At the r²SCAN level, Zn substituting for Al in Ti8Al2CN5 [P-3m1] (25% Zn) shows a lattice constant a of 2.994 Å, a lattice constant c of 23.37 Å, a mean distance from the doped site to its 12 nearest neighbours of 2.899 Å and a change in volume per atom of -0.052 %.

At the PBEsol level, a neutral vacant Mn site (Va_Mn) in tetragonal MnPt7 [I4/mmm, no. 139] (32-atom supercell) shows a density of states within about 0.4 eV of the Fermi level of 1.109 states/eV per atom, a spin polarisation near the Fermi level of 1.90 % and a largest spin moment on one atom of 3.992 μB.